Calculated properties

Crystal  Space group  System  expt.  Functional  Remark  Result
(011) HBO surface  #59  -  -  r²SCAN+rVV10  -  ionization energy 8.42 eV
DyNbO4  #88  -  -  DFT (r2SCAN)  without LO-TO splitting  maximum zone-center phonon frequency (no LO-TO splitting) 801 cm^-1
MnCuSn4  #124  -  -  DFT (r2SCAN)  -  volumetric mass density 7.92 g/cm^3; formation energy ΔEcp relative to the most competing phases 145 meV atom⁻¹; cohesion energy 3.26 eV atom⁻¹; DOS(EF) 0.55 per eV per atom
FeCo4Ir  P4/mmm  -  -  DFT (r2SCAN)  -  volumetric mass density 11.32 g/cm^3; formation energy ΔEcp relative to the most competing phases 23 meV atom⁻¹; cohesion energy 5.17 eV atom⁻¹; DOS(EF) 0.66 per eV per atom
MgBe2As2  #164  -  -  HSEsol  -  net magnetization 0.00 μB per atom
Ti2Ag5B2  P-3m1  element: Ag  -  r²SCAN, harmonic  -  r2SCAN frequency of the lowest optical mode at Γ (negative values denote imaginary frequencies) 40 cm^-1; highest Γ-point phonon frequency without LO-TO splitting (r2SCAN) 967 cm^-1; r2SCAN frequency of the softest cell-doubling mode (imaginary shown as negative) 20 cm^-1; phonon ω_min (r2SCAN, negative if imaginary, else 0) 0 cm^-1; ω_max (r2SCAN) 967 cm^-1; first moment of the normalized r2SCAN phonon density of states 268 cm^-1
Th3RuAsO4Te  #129  spin-unpolarized  -  DFT (r2SCAN)  -  volumetric mass density 9.55 g/cm^3; cohesion energy 7.00 eV atom⁻¹; DOS(EF) 0.28 per eV per atom
Cs2RbHf3Ge3SbO16  #8  -  -  r²SCANh  -  electronic part of the relative permittivity (εel) 2.48; lowest optical phonon frequency ω_opt(Γ) 33 cm^-1; maximum phonon frequency ω_max at Γ (with NAC) 884 cm^-1
AuS  #88  -  -  r²SCAN+rVV10  -  net magnetization 0.00 μB per atom
NaNbO2  #160  -  -  DFT (r2SCAN)  -  net magnetization 0.00 μB per atom
Li2In3Ge3  #119  -  -  DFT (PBEsol)  -  average volume per atom 22.7 Å3/atom
cinnabar-type HgSe  P3121  temperature: 300  HgSe (F-43m): thermal conductivity = 0.01 W/(cm K), or 1 W/(m K) (300 K, lattice part)  r²SCAN+rVV10  -  lattice thermal conductivity along the most conductive direction at 300 K (BTE, r2SCAN) 0.78 W/(m K); average LTC at 300 K excluding isotope scattering, from r2SCAN Boltzmann transport calculations 0.63 W/(m K); four-phonon scattering fraction for heat-carrying modes at 300 K from the Boltzmann transport equation with r2SCAN 27.0 %; phonon MFP at 50% of cumulative κL at 300 K from the Boltzmann transport equation with r2SCAN 11.0 nm; κL along a at 300 K (BTE, r2SCAN) 0.54 W/(m K); lattice thermal conductivity along the b axis at 300 K (BTE, r2SCAN) 0.54 W/(m K)
GaPON2  #12  -  -  hybrid DFT (HSE06)  -  E_f -0.90 eV atom⁻¹
spinel ZnCo2O4  -  temperature: 300  -  Boltzmann equation in PET-MAD, on a structure that the potential relaxed and DFT didn't  -  MLIP-BTE ⟨κ_lat⟩ at 300 K 54.72 W/(m K); largest principal value of the lattice thermal conductivity tensor at 300 K (machine learning interatomic potential, phonon BTE) 54.72 W/(m K); smallest principal value of the MLIP-based BTE lattice thermal conductivity tensor at 300 K 54.72 W/(m K); κL,max/κL,min at 300 K (MLIP, BTE) 1.00; mean lattice contribution to the thermal conductivity at 300 K with all elements monoisotopic (Boltzmann equation, machine-learnt potential) 56.88 W/(m K); mean ratio of phonon linewidth to phonon frequency at 300 K from the Boltzmann equation with MLIP force constants 0.34 %
Sr3LaTi4N8  Pmm2  -  -  DFT (r2SCAN)  -  shear modulus of elasticity 59 GPa; modulus of elasticity in tension 154 GPa
V2CO  R-3m  -  -  DFT (r2SCAN)  -  E_f -1.33 eV atom⁻¹
(0001) Rh3InBi2 surface  #191  -  -  r²SCAN+rVV10  -  work function 4.19 eV
ZnGaSbTe  #26  temperature: 600, bands: hse06, carriers: electrons, doping: 19  -  phonons at Γ and the response to a field (r²SCAN)  -  static dielectric constant used in AMSET 13.6; effective polar-optical-phonon (POP) energy 23 meV
(103) chalcopyrite CdSiP2 surface  -  -  -  DFT (r2SCAN)  -  surface energy 0.94 J/m^2
BaTiO(BO3)F  #1  -  -  DFT (r2SCAN)  -  average volume per atom 13.6 Å3/atom
AlSi2ON3  #11  -  -  first-order quasi-harmonic phonons in HSE06 (with r²SCAN's k-mesh correction)  -  V(300 K) from first-order QHA with HSE06 10.84 Å3/atom; HSE06 share of the thermal expansion from γ > 0 modes offset by γ < 0 modes at 300 K 30 %
beta-cristobalite SiO2  #122  temperature: 300, mass of: Si, mass: 72.6  -  Boltzmann equation in r²SCAN, with Si's mass set to 72.6  -  share of κ_lat due to interband phonon tunnelling at 300 K (r2SCAN, Boltzmann equation, mass substitution on one element) 4.53 %; 4-phonon to total scattering rate ratio τ_4ph⁻¹/τ_tot⁻¹ for heat-carrying modes with one element's mass rescaled (phonon BTE, r2SCAN, 300 K) 35.2 %; phonon mean free path at 50% cumulative lattice thermal conductivity at 300 K (BTE, r2SCAN, one element's mass changed) 11.9 nm; a-axis lattice thermal conductivity κ_lat at 300 K with mass substitution on one element (r2SCAN, phonon BTE) 10.12 W/(m K); κL along b at 300 K (r2SCAN, phonon BTE, modified mass for one element) 10.12 W/(m K); c-axis lattice thermal conductivity at 300 K from the Boltzmann transport equation in r2SCAN with the atomic mass of one element altered 8.34 W/(m K)
NiCo2Se4  #227  -  -  DFT (r2SCAN)  -  E_f -0.36 eV atom⁻¹
Cs2SnTe3  #61  -  -  hybrid DFT (HSE06)  -  calculated electronic band gap 1.47 eV
(10-1) CdZnSbAs surface  #14  -  -  DFT (r2SCAN)  perhaps lowered by a distortion  surface energy 0.45 J/m^2
CaBi2Te4  #166  -  -  HSE06, on the structure from r²SCAN+rVV10, of the electrons alone, at long wavelengths  -  n_HSE06 3.680; optical birefringence from the HSE06 hybrid functional 0.664
MgHgZn2S4  I-42m  temperature: 300  -  Boltzmann equation in PET-MAD, on a structure that the potential relaxed and DFT didn't  -  coherence (tunnelling) conductivity normalised to total κL at 300 K (BTE, MLIP force constants) 3.51 %; relative weight of the four-phonon channel in the scattering of phonons that carry heat, from MLIP-based Boltzmann transport at 300 K 23.0 %; phonon MFP at 50% of cumulative κL at 300 K from the Boltzmann transport equation with an MLIP 61.3 nm; BTE-calculated a-axis lattice thermal conductivity κL at T = 300 K using a machine learning potential (MLP) 3.78 W/(m K); BTE-calculated LTC along the b axis at 300 K using a machine-learning force field (MLFF) 3.78 W/(m K); MLIP-based BTE lattice thermal conductivity along c at 300 K 2.56 W/(m K)
Bi3S4Cl  #11  -  -  r²SCAN, of the electrons alone, at long wavelengths  -  refractive index anisotropy (Δn) 0.703; refractive index (RI) 2.642
Ti6SiN4  #63  -  -  linear response in r²SCAN  -  electron-phonon coupling constant λ 0.56
CuTi2O5  #15  -  -  r²SCAN+U  -  fraction of the positive contribution to thermal expansion canceled by modes with negative Grüneisen parameters at 300 K (r2SCAN+U) 0.00 %; average linear thermal expansion coefficient at 300 K from r2SCAN+U in the full quasi-harmonic approximation 7.1 10⁻⁶/K
AlSb  F-43m  -  bulk modulus = 59.2 GPa  r²SCAN+rVV10, Reuss's bound at 300 K  -  Reuss bulk modulus KR at 300 K (r2SCAN) 56.3 GPa
BaCoN  #62  temperature: 300  -  Boltzmann equation in r²SCAN  -  average frequency-normalised phonon broadening at 300 K at the r2SCAN level 1.8 %